First-principles data

Task: estimate the r²SCAN+rVV10 result for fcc Au(111)/trigonal GeO2(10-11).
Answer: shortest interfacial contact distance 2.15 angstrom

Task: estimate the r²SCAN+rVV10 with HSE06 band edges result for tetragonal Sr4P2O(101) on a hexagonal CdSe(10-10) substrate.
Answer: VBM of the film relative to the substrate 0.409 eV and CBM of the film relative to the substrate 0.857 eV

Q: What does r²SCAN+rVV10 with HSE06 band edges give for R-3m NaHoS2(10-14) on I-42d CuInS2(110), fit 2 (remark: 4f levels left out)?
A: The VBM of the film relative to the substrate is -1.34 eV and the CBM of the film relative to the substrate is 0.581 eV.

Q: What does r²SCAN+rVV10 give for bcc Na(100)/orthorhombic Cr3C2(101)?
A: The ideal work of separation (W_sep) is 1.16 J/m2, the shortest interfacial contact distance is 2.47 angstrom and the contact potential V_c is -1.82 eV.